Ir on Ge's site in α-GeTe (R3m) was studied in r²SCAN+rVV10, where its nearest-neighbour Ir–Te distance, charge state +1 equals 2.70 Å, its off-center distance of the Ir dopant, charge state +1 equals 0.27 Å, its nearest-neighbour Ir–Ge distance, charge state -3 equals 2.45 Å and its off-center distance of the Ir dopant, charge state -3 equals 2.99 Å.